Calculated properties

crystal  symmetry  case  theory  remark  result  measured
Sc2PdGa3  P63/mmc, hexagonal  neutral point defect H_{i}, 36-atom cell  r2SCAN+D3(BJ)-ATM  -  density of states within about 0.4 eV of the Fermi level 0.683 states/eV per atom  -
Rh5Pt7  C2/m  Al substituting for Pt (next to 6 Pt and 6 Rh), 1 in 21  DFT-PBEsol  -  density of states within about 0.4 eV of the Fermi level 1.432 states/eV per atom  -
MgIr2Sn2  P-3m1  (10-10) surface, 11.6 Å film  r2SCAN+SOC  doubtful: it includes the strain energy of another functional's geometry  surface energy 1.55 J/m2  -
HfZrVTeSe5  P1  -  HISS  -  net magnetic moment 0.17 μB/atom  -
Pb2O3  R-3  (11-20) surface, 8.6 Å film  DFT-HSE06  -  ionization energy 6.57 eV  -
Cs2VOF5  I4mm, tetragonal  (100) surface, 6.2 Å film  DFT-r2SCAN  -  ionization energy 7.91 eV  -
K2NaYCl6  R-3, rhombohedral  -  DFT-PBEsol  -  shear modulus (Hill average) 5.34 GPa; Young's modulus (Hill average) 14.61 GPa; elastic constant C11 31.90 GPa; elastic constant C12 17.78 GPa; elastic constant C13 12.59 GPa; elastic constant C33 21.90 GPa  -
Al2O3 (aluminum(III) oxide)  C2/c, monoclinic  (110) surface, 9.3 Å film  DFT-r2SCAN  -  electron affinity 3.59 eV  Al2O3 (phase not stated): electron affinity 1.92 eV